DFT results

crystal  symmetry  case  functional  result
IrKS2  R3m, #160  substitutional arsenic impurity at the sulfur site (site 1 of 2), substituted fraction x = 1/14  r2SCAN  energy of substitution 1.6 eV
CdPb2SnTe4  P4mm, #99  substitutional bismuth impurity at the tellurium site (next to 1 Cd, 1 Pb and 4 Sn), substituted fraction x = 1/16  vdW-DF2  density of states within about 0.4 eV of the Fermi energy 0.254 states/eV per atom
InOSc2Ti  P4/mmm, #123  -  PBEsol  density of states within about 0.4 eV of the Fermi energy 0.791 states/eV per atom; spin polarization P close to the Fermi level 1.38 %; max. atomic spin moment m_s 0.105 μ_B
Al2AuBaGe  I4mm, #107  neutral aluminum-on-gold antisite defect, simulation box of 25 atoms  MVS  density of states within about 0.4 eV of the Fermi energy 0.253 states/eV per atom
Mo4S8Se2W  Cm, #8  substitutional bromine impurity at the sulfur site (site 4 of 8), substituted fraction x = 1/24  r2SCAN+rVV10  cell length a 5.553 Å; cell length b 3.209 Å; unit cell dimension c 31.59 Å; average of the 3 shortest interatomic distances from the doping site 2.677 Å; relative change in mean atomic volume 1.002 %
Ta6W5Mo  Immm  (010) surface, 20.4 Å film  HSE06  workfunction 5.0 eV
vacancy-ordered double perovskite Cl6K2Ti  -  (1 1 1) slab, 22.5 Å thick film  HISS  calculated direct band gap 4.190 eV
Ta2Mo  P4/mmm  -  N12  density of states within about 0.4 eV of the Fermi energy 0.948 states/eV per atom
Nb5Rh  P2/m, #10  -  HSE06  volume per atom 17 Å3/atom
Hf2Nb2WC5  R3m  B substituting for C (next to 3 Hf and 3 W), 1 in 20  PBEsol  density of states within about 0.4 eV of the Fermi energy 0.295 states/eV per atom
Cu4La3Ru2  C2/m, #12  -  TASK  density of states within about 0.2 eV of the Fermi energy 0.536 states/eV per atom
BaO4Y2  Fd-3m, #227  -  HSE06  calculated VBM–CBM gap 4.8 eV